Computed values

Task: estimate the r²SCAN result for a (001) slab of sodium hexafluoroscandate (space group #14) (8.1 Å film).
Answer: CBM depth below vacuum 0.71 eV

Q: What does PBEsol give for the (10-10) surface of GaAl2P3 (space group P31m) (5.8 Å film)?
A: The CBM depth below vacuum is 4.59 eV.

Task: estimate the HSE06 result for a free-standing 2D crystal of Cu2CrSe4 (space group #121) (1 layer).
Answer: CBM depth below vacuum 4.42 eV

Q: What does EV93 give for a free-standing 2D crystal of BiIn2SbTe6 (space group #6) (2 layers) (remark: doubtful)?
A: The CBM depth below vacuum is 4.07 eV.

Task: estimate the PBEsol result for the (010) surface of YScIn2N4 (space group P21/m) (6.6 Å film).
Answer: CBM depth below vacuum 3.90 eV

Task: estimate the HSE06 result for the neutral germanium vacancy (V_Ge) (site 2 of 2) in a sheet of germanium diarsenide (48-atom cell).
Answer: CBM depth below vacuum 5.03 eV

Q: What does HSE12s give for a free-standing 2D crystal of Cu2TiTe3 (space group #11) (1 layer) (remark: doubtful)?
A: The CBM depth below vacuum is 4.25 eV.

Q: What does PBEsol give for a (010) slab of RhAsS (space group #29) (5.8 Å film)?
A: The CBM depth below vacuum is 4.61 eV.

Q: What does PBEsol give for the (11-20) surface of Ca2Au2PSb (space group P3m1) (8.9 Å film)?
A: The CBM depth below vacuum is 3.27 eV.

Q: What does SCAN+rVV10 give for a free-standing 2D crystal of InGa3Se3S (space group #6) (2 layers) (remark: doubtful)?
A: The CBM depth below vacuum is 3.85 eV.

Q: What does PBEsol give for a (110) slab of monoclinic fergusonite lutetium niobate (4.7 Å film)?
A: The CBM depth below vacuum is 2.64 eV.

Task: estimate the r²SCAN result for a (010) slab of MgCu2SiSe3Te (space group #8) (16.3 Å film).
Answer: CBM depth below vacuum 3.85 eV

Task: estimate the r²SCAN result for a (100) slab of K2MgH4 (space group #139) (10.0 Å film).
Answer: CBM depth below vacuum 0.54 eV

Q: What does HLE17 give for a (010) slab of Sc2Zr2O7 (space group #12) (8.9 Å film)?
A: The CBM depth below vacuum is 4.38 eV.

Q: What does HSE06 give for a (100) slab of Hf2WTiO8 (space group #44) (10.0 Å film) (remark: doubtful)?
A: The CBM depth below vacuum is 4.17 eV.

Q: What does PBEsol give for a (110) slab of Sr2OsH6 (space group #225) (8.0 Å film)?
A: The CBM depth below vacuum is 2.17 eV.

Task: estimate the r²SCAN result for a (010) slab of CaHOAt (space group #12) (6.2 Å film).
Answer: CBM depth below vacuum 1.92 eV

Q: What does PBEsol give for a (110) slab of Ba2CdAsBi (space group #36) (9.1 Å film)?
A: The CBM depth below vacuum is 2.11 eV.

Q: What does rVV10 give for a free-standing 2D crystal of titanium trisulfide (space group #63) (2 layers)?
A: The CBM depth below vacuum is 5.23 eV.

Task: estimate the SCAN+rVV10 result for a (010) slab of gallium monoxide (space group #71) (4.0 Å film).
Answer: CBM depth below vacuum 2.96 eV

Q: What does HSE06+D3(BJ) give for a free-standing 2D crystal of N2SI2 (space group #14) (2 layers)?
A: The CBM depth below vacuum is 3.47 eV.

Q: What does r²SCAN give for a (110) slab of K3NbO2S2 (space group #42) (10.3 Å film)?
A: The CBM depth below vacuum is 2.55 eV.

Task: estimate the HSE06 result for a (010) slab of Pb2Cd2S3Te (space group #8) (4.1 Å film).
Answer: CBM depth below vacuum 2.60 eV

Q: What does MS-PBEl give for a (11-20) slab of CaHgBr2 (space group #166) (18.7 Å film) (remark: doubtful: the cells may differ in a second way, such as a distortion that only some of them made, so their differences needn't come from the stated change)?
A: The CBM depth below vacuum is 2.31 eV.

Task: estimate the TASK result for a (001) slab of Na4UO5 (space group #87) (6.9 Å film).
Answer: CBM depth below vacuum 1.43 eV

Task: estimate the HISS result for a (010) slab of Ba2CN2I2 (space group #12) (11.9 Å film).
Answer: CBM depth below vacuum 1.46 eV

Q: What does HSE06 give for a (100) slab of LiCdPSe4 (space group #82) (9.3 Å film)?
A: The CBM depth below vacuum is 3.50 eV.

Q: What does vdW-DF3-opt2 give for the (001) surface of KLiCu2Br4 (space group I222) (4.2 Å film)?
A: The CBM depth below vacuum is 3.11 eV.

Task: estimate the PBEsol+D3 result for a (010) slab of InGa2P2Sb (space group #8) (4.1 Å film).
Answer: CBM depth below vacuum 3.65 eV

Q: What does HSE12 give for the (010) surface of CaPb2Te3 (space group Immm) (9.6 Å film)?
A: The CBM depth below vacuum is 3.17 eV.

Q: What does r²SCAN give for phosphorus substituting for sulfur (P_S) (next to 1 Hf and 2 Sn) in a sheet of HfSnS4 (12.5% P) (remark: doubtful)?
A: The CBM depth below vacuum is 5.86 eV.

Task: estimate the PBEsol result for the (110) surface of HgZnO2 (space group I-42d) (8.8 Å film).
Answer: CBM depth below vacuum 4.93 eV